First-principles data

compound & symmetry & system & method & remark & result \\
\hline
Al$_2$CaPtZn & No. 107 & - & DFT-r2SCAN & - & unit-cell parameter a 4.149 Å; c 11.06 Å \\
Zr4GeC2As & P-6m2 & - & HSE03 & - & density of electronic states g(E) within roughly 0.2 eV on either side of the Fermi level 0.323 states/eV per atom \\
Cl$_2$CrO$_2$Tl & No. 25 & atomically thin sheet, 2 layers & vdW-DF2 & - & magnetic moment 0.50 μB/atom \\
C15 Al$_2$Yb & - & neutral V$_{Al}$, 24-atom cell & DFT-r2SCAN & doubtful & average outward movement of the atoms coordinating the defect site -0.006 Å \\
Al$_3$CoCu$_2$Sc$_2$Zr & No. 38 & (010) surface, 5.7 Å film & DFT (LDA) & - & density of electronic states g(E) within roughly 0.2 eV on either side of the Fermi level 0.977 states/eV per atom \\
Nb4Co3IrPb4 & P-43m & - & DFT-PBEsol & doubtful & hole effective mass (harmonic mean over directions) 1.310 m0 \\
Ga$_3$N$_2$P & No. 8 & - & DFT-HSE06 & - & calculated largest E$_g$ near the Fermi energy 1.042 eV; calculated energy of the lowest unoccupied state relative to the highest occupied state 1.042 eV \\
ScInGaCrO6 & R3 & - & AK13 & - & calculated band gap 2.80 eV \\
SiTe2 & C2/c & In substituting for Si, 1 in 12 & r2SCAN+D3(BJ)-ATM+SOC & - & energy of substitution -0.12 eV \\
Ni$_4$PdV & No. 216 & Au$_{Pd}$, 1 in 4 & DFT-PBEsol & - & density of electronic states g(E) within roughly 0.4 eV on either side of the Fermi level 1.012 states/eV per atom \\
Ca$_2$MnO$_4$ & - & (010) slab, about 14 Å thick (on the ordered crystal's own axes), with Pb for the outermost Ca & HSEsol & - & magnetic moment 0.43 μB/atom \\
Fe3Pd4Ni & I4/mmm & - & DFT-r2SCAN & - & magnetic moment 1.45 μB/atom \\
BiHf$_2$Sb$_5$ & No. 8 & - & DFT-r2SCAN & - & polycrystalline shear wave velocity 2.127 km/s; Debye temperature (elastic) 239.3 K \\
AgTi$_2$ & No. 139 & Zn$_{Ti}$, 1 in 18 & DFT (LDA) & doubtful: it includes the strain energy of another functional's geometry & energy of substitution 0.05 eV \\
NTh & - & (001) slab, about 13 Å thick, with Zr for the outermost Th & DFT-r2SCAN & - & WF 2.68 eV \\
O$_3$OsTl & No. 148 & neutral V$_{O}$, 40-atom cell & DFT-r2SCAN & - & average outward movement of the atoms coordinating the defect site -0.264 Å; largest displacement of a host atom 0.521 Å \\